Calculated properties

Ti₃Zr₂HfN₆ (P1, No. 1), neutral point defect Vac_N (next to 1 Hf, 3 Ti and 2 Zr), 36-atom host supercell / DFT-PBEsol / electronic DOS in a window of about ±0.4 eV centered on the Fermi energy: 0.389 states/eV per atom
ReMo₃Se₈ (Pmm2, No. 25) / PBE+D3(BJ) / electronic DOS in a window of about ±0.4 eV centered on the Fermi energy: 0.230 states/eV per atom
Ta2W2GeSi7 (Cm) / DFT-r2SCAN / electronic DOS in a window of about ±0.4 eV centered on the Fermi energy: 0.221 states/eV per atom
rutile rhodium dioxide, point defect Cl_O, substitution level 1/16 / DFT-PBEsol / electronic DOS in a window of about ±0.4 eV centered on the Fermi energy: 0.633 states/eV per atom
BiInNi₃ (P6̄m2, No. 187), neutral point defect Vac_In, 30-atom host supercell / DFT (LDA) / electronic DOS in a window of about ±0.4 eV centered on the Fermi energy: 0.809 states/eV per atom
InBi (P4/nmm), Sn substituting for Bi, 25% Sn / revPBE / electronic DOS in a window of about ±0.4 eV centered on the Fermi energy: 0.430 states/eV per atom
umangite (Cu₃Se₂), point defect Cl_Se, doped with 25% chlorine / DFT-PBEsol / electronic DOS in a window of about ±0.4 eV centered on the Fermi energy: 0.476 states/eV per atom
MgSi₂ (R3̄m, No. 166), neutral point defect Vac_Mg, 48-atom host supercell / DFT-PBEsol (remark: doubtful) / electronic DOS in a window of about ±0.4 eV centered on the Fermi energy: 0.247 states/eV per atom
Heusler InCu₂Sc, point defect Cd_In, substitution level 1/8 / DFT-PBE / electronic DOS in a window of about ±0.4 eV centered on the Fermi energy: 0.405 states/eV per atom
FeCuBaYO₅ (P4mm, No. 99) / DFT (LDA) (remark: doubtful) / electronic DOS in a window of about ±0.4 eV centered on the Fermi energy: 0.415 states/eV per atom / spin polarization P close to the Fermi level: -24.27 %
SnZrTe₄ (P2/m, No. 10), neutral point defect Sn_Te (next to 2 Sn and 1 Zr), 24-atom host supercell / PBE+D3(BJ) / electronic DOS in a window of about ±0.4 eV centered on the Fermi energy: 0.421 states/eV per atom
MoVS₂Se₂ (P3m1, No. 156), point defect As_S (next to 3 Mo), substitution level 1/8 / PBE+D3(BJ) / electronic DOS in a window of about ±0.4 eV centered on the Fermi energy: 0.420 states/eV per atom / spin polarization P close to the Fermi level: -20.61 % / total magnetic moment per cell: 3.124 μB / highest spin magnetic moment among all atomic sites: 0.730 μB